Simulation summary

With HSE06+D3(BJ), we obtain for Cu₂TiCl₆ (No. 146) a heat of formation of -1.22 eV per atom.

With PET-MAD-S 1.6 (machine-learned potential), we obtain for HfTi2Pt4Sb4 (I-42m) a heat of formation of -0.83 eV per atom.

Calculations on Ca2AuAs (Fm-3m) with DFT-r2SCAN yield a heat of formation of -1.10 eV per atom.

With GAM, we obtain for In3AlP3As (Amm2) (remark: doubtful: the reference from which the result counts may be unsound) a heat of formation of -0.04 eV per atom.

Calculations on BaPbBO₃Br (No. 143) with DFT (LDA) yield a heat of formation of -2.40 eV per atom.

Calculations on CuPd₂Sn (No. 225) with DFT-r2SCAN yield a heat of formation of -0.39 eV per atom.

Calculations on ordered Hf₀.₇₅Zr₀.₂₅S₂ (No. 10) with DFT-PBEsol yield a heat of formation of -1.49 eV per atom.

Calculations on Ca₄Bi₂O (No. 139) with vdW-DF-cx yield a heat of formation of -1.71 eV per atom.

Calculations on CaAg₃Ga₂ (No. 65) with DFT-HSE06 yield a heat of formation of -0.26 eV per atom.

With DFT-PBEsol, we obtain for lanthanum lutetium oxide (No. 156) a heat of formation of -3.51 eV per atom.

With DFT-HSE06, we obtain for cubic SnHfO₃ (remark: doubtful: it includes the strain energy of another functional's geometry) a heat of formation of -2.37 eV per atom.

With r2SCAN+D3(BJ), we obtain for Hg₃GeO₄ (No. 1) a heat of formation of -0.87 eV per atom.